DFT results

When CsLa3Te4 [P63/mmc] is calculated with r²SCAN+rVV10, the average volume per atom is 38.0 Å^3/atom. We ran r²SCAN+rVV10 on a BiNaCs2Br6(100) slab [Fm-3m] and found that its surface energy per unit area is 0.27 J m-2. When ZnMg3Te4 [P-43m] (temperature: 300) is calculated with HSE, the lattice thermal conductivity along the most conductive direction at room temperature from the Boltzmann transport equation with HSE06 is 11.29 W/(m K), the isotropic average of κ_l at room temperature in the absence of isotopic disorder (HSE06 Boltzmann transport calculation) is 11.73 W/(m K), the relative weight of the four-phonon channel in the scattering of phonons that carry heat, from HSE06-based Boltzmann transport at room temperature is 17.3 %, the MFP below which phonons contribute 50% of κ_lat at room temperature (HSE06, BTE) is 196.1 nm, the a-axis lattice thermal conductivity at room temperature (BTE, HSE06) is 11.29 W/(m K) and the lattice thermal conductivity along the b axis at room temperature from the Boltzmann transport equation with HSE06 is 11.29 W/(m K). In the lab, Al0.5Ga0.5As (alloy, F-43m) shows a thermal conductivity of 11 W/(m K) (alloy). We ran Boltzmann equation in PET-MAD, on a structure that the potential relaxed and DFT didn't on CuPt-ordered AlGaAs2 [R3m] (temperature: 300) and found that its average phonon thermal conductivity at room temperature from Boltzmann transport with an ML potential is 39.89 W/(m K), its lattice thermal conductivity along the most conductive direction at room temperature from the Boltzmann transport equation with a machine-learned potential is 42.25 W/(m K), its lowest directional lattice thermal conductivity at room temperature from the Boltzmann transport equation with a machine-learning interatomic potential is 35.17 W/(m K), its κ_ph anisotropy ratio (max/min, 300 K, MLFF + BTE) is 1.20, its isotropic average of κ_l at room temperature in the absence of isotopic disorder (MLFF-based Boltzmann transport calculation) is 40.58 W/(m K) and its mean frequency-normalised phonon linewidth at room temperature from MLIP-based Boltzmann transport is 0.36 %. We ran r²SCAN on a Sc5La3O12(100) slab [Ia-3d] (remark: may be polar) and found that its surface energy per unit area is 1.54 J m-2. We ran HSE on Mg2SbN3 [C2/m] and found that its calculated smallest direct gap is 3.71 eV, its bandgap calculated with spin–orbit coupling (SOC) is 3.61 eV, its theoretical density is 5.54 g/cm^3 and its signed distance to the hull of all other phases (positive above) is 46 meV atom⁻¹. When Pd3BaGe [Imma] is calculated with r²SCAN, the net magnetization is 0.00 μB per atom. We ran r²SCAN with the coupling to phonons on GaCuSr2 [R3m] and found that its Sommerfeld coefficient γ (r2SCAN, SOC-corrected where applicable) is 9.43 mJ/(mol K²). When Zr2Mn3Ni [R-3m] is calculated with r²SCAN, the B_0 is 109 GPa. We ran r²SCAN on Sr2ZnOsO6 [P21/c] and found that its net magnetization is 0.20 μB per atom. We ran r²SCAN+U on CoSb2O6 [P42/mnm] and found that its B_0 is 199 GPa. When GaAlAsP [R3m] is calculated with r²SCAN, the theoretical density is 3.90 g/cm^3, the signed distance to the hull of all other phases (positive above) is 33 meV atom⁻¹ and the cohesive energy per atom is 3.74 eV atom⁻¹. We ran r²SCAN on AgBTe2 [I-42d] and found that its modulus of rigidity (G) is 23 GPa and its modulus of elasticity in tension is 62 GPa. We ran ensemble Monte Carlo (on r²SCAN's valleys corrected by HSE06, with an input set by hand) on Zn3CdS4 [P-43m] (bands: hse06, direction: fastest, kelvin: 300, field: 100, length: 50, deformation: 1.6) (remark: with an input chosen by hand) and found that its electron peak velocity v_peak is 1.82 10⁷ cm/s, its electric field to reach 90% of the maximum electron drift velocity is 56 kV/cm, its field strength at which the electron drift velocity v_d peaks is 74 kV/cm, its electron velocity roll-off from the peak field E_p to 2E_p is 33 %, its v_drift (electrons, F = 100 kV/cm) is 1.62 10⁷ cm/s and its average energy per electron in an electric field of 100 kV/cm is 0.721 eV. We ran r²SCAN on Sc2SiTe [R-3m] and found that its net magnetization is 0.00 μB per atom. When CuTi2Si2 [C2/m] is calculated with anisotropic Eliashberg theory in r²SCAN, the superconducting transition temperature from anisotropic Eliashberg theory in r2SCAN, including any correction for spin-orbit coupling is 0.0 K.